According to r2SCAN+D3(BJ), NbSe2 in C2/m has a near-Fermi-level density of states (DOS, window half-width ≈ 0.4 eV) of 0.532 states/eV per atom and an ω_max(Γ) of the simulation cell of 310.3 1/cm.

At the r2SCAN meta-GGA level, SrPtNi in Imma shows a near-Fermi-level density of states (DOS, window half-width ≈ 0.4 eV) of 0.660 states/eV per atom.

According to DFT (PBEsol), Fe2AlGaGe2 in P4mm has a near-Fermi-level density of states (DOS, window half-width ≈ 0.4 eV) of 0.629 states/eV per atom, an ω_max(Γ) of the simulation cell of 358.6 1/cm and a FeAlGe–FeGaGe mixing energy (P4/nmm endmembers as reference) of -0.432 meV per atom.

At the HISS level, HfScPdAu3 in Imm2 shows a near-Fermi-level density of states (DOS, window half-width ≈ 0.4 eV) of 0.248 states/eV per atom and a Sc2PdAu3–Hf2PdAu3 mixing energy (P4mm endmembers as reference) of -26.79 meV per atom.

At the r2SCAN meta-GGA level, Sn2GaInPd2 in P-4m2 shows a near-Fermi-level density of states (DOS, window half-width ≈ 0.4 eV) of 0.359 states/eV per atom, an ω_max(Γ) of the simulation cell of 186.4 1/cm and a PdInSn–PdGaSn mixing energy (F-43m endmembers as reference) of 8.043 meV per atom.

At the optB86b-vdW level, Ru6WNbSi4 in I4/mmm shows a near-Fermi-level density of states (DOS, window half-width ≈ 0.4 eV) of 0.515 states/eV per atom and a WRu3Si2–NbRu3Si2 mixing energy (P4/mmm endmembers as reference) of -0.736 meV per atom.

According to optB88-vdW, Al8Ag2RhTi in P422 (on the lattice of TiRhCu2Al8) has a near-Fermi-level density of states (DOS, window half-width ≈ 0.4 eV) of 0.476 states/eV per atom.

At the WC level, V6C3N2 in C2/m (on the lattice of Ti6C3N2) shows a near-Fermi-level density of states (DOS, window half-width ≈ 0.4 eV) of 0.702 states/eV per atom.

According to DFT (PBEsol), inverse perovskite InLa3N has a near-Fermi-level density of states (DOS, window half-width ≈ 0.4 eV) of 0.568 states/eV per atom, a G_Hill of 45.64 GPa, a Hill Young's modulus EH of 113.1 GPa, an elastic stiffness coefficient c11 of 143.0 GPa, an elastic stiffness coefficient c12 of 36.73 GPa and an elastic stiffness coefficient c44 of 41.21 GPa.

At the r2SCAN+SOC level, Zr8Fe3Ge in P422 shows a near-Fermi-level density of states (DOS, window half-width ≈ 0.4 eV) of 1.128 states/eV per atom, a max. atomic spin moment ms of 2.282 μB and a largest orbital moment magnitude on any atom of 0.051 μB.

At the r2SCAN meta-GGA level, Zr3Ge3Ta2C2 in Fmmm shows a near-Fermi-level density of states (DOS, window half-width ≈ 0.4 eV) of 0.682 states/eV per atom and an ω_max(Γ) of the simulation cell of 649.4 1/cm.

At the r2SCAN meta-GGA level, MgYTeSe in Cm shows a near-Fermi-level density of states (DOS, window half-width ≈ 0.4 eV) of 0.468 states/eV per atom and an ω_max(Γ) of the simulation cell of 217.2 1/cm.

At the r2SCAN meta-GGA level, SnPtBaSi2 in I4mm shows a near-Fermi-level density of states (DOS, window half-width ≈ 0.4 eV) of 0.325 states/eV per atom, an ω_max(Γ) of the simulation cell of 291.1 1/cm and a BaPtSn3–BaPtSi3 mixing energy (I4mm endmembers as reference) of 42.11 meV per atom.

According to AM05, W4SiC3 in Fmm2 has a near-Fermi-level density of states (DOS, window half-width ≈ 0.4 eV) of 0.255 states/eV per atom.

At the MVS level, Ga6PtNiCo4 in I4/mmm (at 15 GPa) shows a near-Fermi-level density of states (DOS, window half-width ≈ 0.4 eV) of 0.389 states/eV per atom.

According to DFT (PBEsol), AlLa in P2_1/m has a near-Fermi-level density of states (DOS, window half-width ≈ 0.4 eV) of 1.241 states/eV per atom and an ω_max(Γ) of the simulation cell of 333.0 1/cm.

According to r2SCAN+rVV10, Cu2Rh4Zr3Hf3 in I4/mmm has a near-Fermi-level density of states (DOS, window half-width ≈ 0.4 eV) of 0.750 states/eV per atom and a Hf3Rh2Cu–Zr3Rh2Cu mixing energy (P4/mmm endmembers as reference) of 0.807 meV per atom.

According to optB88-vdW, Al4Ga2N5P in P3m1 (+1.5% biaxial strain in the (11-20) plane) has a near-Fermi-level density of states (DOS, window half-width ≈ 0.4 eV) of 0.059 states/eV per atom.

At the HSE12s level, ZrHfLa2Ge2 in C2/m shows a near-Fermi-level density of states (DOS, window half-width ≈ 0.4 eV) of 1.060 states/eV per atom and a LaZrGe–LaHfGe mixing energy (I4/mmm endmembers as reference) of -0.913 meV per atom.

According to DFT (PBEsol), Ba2Br5 in Ibam has a near-Fermi-level density of states (DOS, window half-width ≈ 0.4 eV) of 0.180 states/eV per atom, a G_Hill of 14.80 GPa, a Hill Young's modulus EH of 38.21 GPa, a Poisson's ratio νH in the Hill approximation of 0.291, a polycrystalline longitudinal sound velocity of 3.134 km/s and a polycrystalline shear wave velocity of 1.702 km/s.

At the r2SCAN meta-GGA level, TiAlB4 in P6/mmm (1 + 1 superlattice) shows a near-Fermi-level density of states (DOS, window half-width ≈ 0.4 eV) of 0.228 states/eV per atom, a Drude ħω_p (rms average over x, y and z) of 5.324 eV, an unscreened plasma energy in the basal plane of 5.120 eV, an ωp ∥ c of 5.709 eV, a bulk resistivity × MFP, directional mean of 10.95 10⁻¹⁶ Ω m² and a ρλ perpendicular to the c-axis of 11.91 10⁻¹⁶ Ω m².

According to AM05, Pb5SnC2 in I-4 has a near-Fermi-level density of states (DOS, window half-width ≈ 0.4 eV) of 0.299 states/eV per atom.

According to r2SCAN meta-GGA, In2B5N6P in R3m (on the lattice of Ga2B5N6P) has a near-Fermi-level density of states (DOS, window half-width ≈ 0.4 eV) of 0.138 states/eV per atom.

According to HSE06 hybrid DFT, Ga3Mg5Sr2 in Amm2 has a near-Fermi-level density of states (DOS, window half-width ≈ 0.4 eV) of 0.429 states/eV per atom, a G_Hill of 20.48 GPa, a Hill Young's modulus EH of 51.83 GPa, an ω_max(Γ) of the simulation cell of 264.8 1/cm, a Poisson's ratio νH in the Hill approximation of 0.266 and a polycrystalline longitudinal sound velocity of 4.438 km/s.